DFT results

GGA-PBE gives Ru3Ir (space group Pmm2) ((001) biaxial strain, ε = +1.5%) a distance from Ir to its farthest first-shell neighbor of 2.769 Å and an out-of-plane strain normal to (001) of -0.909 %.